Q: What does GGA-PBEsol give for Ti2W5Ta (I4/mmm)?
A: The E_form is 0.0 eV per atom.

Q: What does HSE give for MgBa2H6 (Fm-3m)?
A: The E_form is -0.5 eV per atom.

Q: What does HSE give for Y2Se3 (C2/m)?
A: The E_form is -2.2 eV per atom.

Task: estimate the SevenNet-0 (machine-learned potential) result for HgZnTe2 (Cm).
Answer: E_form -0.3 eV per atom